Crystal; Symmetry; Case; Theory; Remark; Result
TiTa2Si6; C222; -1% uniaxial strain along [010]; DFT-LDA; -; "electronic DOS in a window of about ±0.2 eV centered on the Fermi energy 0.225 states/eV per atom; energy difference ΔE with respect to the unstrained lattice 1.639 meV per atom; axial stress under uniaxial loading (tensile positive) -3.912 GPa"
PtCuAl4; P4/mmm; -; WC; -; electronic DOS in a window of about ±0.2 eV centered on the Fermi energy 0.368 states/eV per atom
Zr5Te2Se2; C2/m; ε_biax = -1% in the (100) plane; DFT (PBE); -; "electronic DOS in a window of about ±0.2 eV centered on the Fermi energy 0.628 states/eV per atom; energy difference ΔE with respect to the unstrained lattice 1.690 meV per atom; avg. in-plane stress (+ = tension) -1.175 GPa"
SnGeSi; C2/m; -; DFT (PBE); doubtful; electronic DOS in a window of about ±0.2 eV centered on the Fermi energy 0.025 states/eV per atom